| crystal | symmetry | system | theory | upper cut-off frequency enclosing 50% of the integrated spectral thermal conductivity κ(ω) for 100 nm grains [cm-1] | upper cut-off frequency enclosing 90% of the integrated spectral thermal conductivity κ(ω) for 100 nm grains [cm-1] |
|---|---|---|---|---|---|
| Co2(TeO3)Cl2 | P21/m | calculated at 300 K | r2SCAN+U+rVV10 | 54 | 183 |
| TiGeMoO6 | P-31c | calculated at 300 K | r2SCAN+U | 119 | 271 |